First-principles data

Calculations on a free-standing (110) film of 6 cation layers cut from tetragonal (P42/nmc) HfO2 (indexed on a 3.6 × 3.6 × 5.2 Å cell, with 2 × (O replaced by NH) on each face per 26 Å² cell) with HSE06 on r2SCAN+rVV10 geometries (remark: not checked against measurements) yield an energy of the parent bulk crystal relative to the bulk monoclinic (P21/c) phase of 154.7 meV per cation. With HSE06 on r2SCAN+rVV10 geometries, we obtain for a freestanding (110)-oriented tetragonal ZrO₂ (P42/nmc) thin film with a thickness of 6 cation layers (hkl in the 3.6 × 3.6 × 5.2 Å cell setting, 1 NH₃/26 Å² adsorbed on each face) (remark: not checked against measurements) an energy of the parent bulk crystal relative to the bulk monoclinic (P21/c) phase of 95.3 meV per cation.